zinc-blende boron nitride, boron vacancy paired with a silicon-for-boron substitution, charge 0, spin 1, about Cs symmetry, nucleus: B with 4 N at 1.51 to 1.58 Å, 4.1 Å from the atom with the most spin, mean of 2 alike / r2SCAN on HSE06 geometries (remark: in a test radical the isotropic part was over 25% off the all-electron value) / isotropic ¹¹B hyperfine coupling a: -7.49 MHz / axial ¹¹B hyperfine coupling b (A∥ = a + 2b): 1.20 MHz